HfVGa4 in Pmmm
functional: PET-OMat-S (machine-learned potential)
shear modulus (Hill average): 46.82 GPa
Young's modulus (Hill average): 121.5 GPa
Poisson's ratio (Hill average): 0.298
longitudinal speed of sound in a polycrystal: 4.378 km/s
transverse speed of sound in a polycrystal: 2.350 km/s
elastic Debye temperature: 306.3 K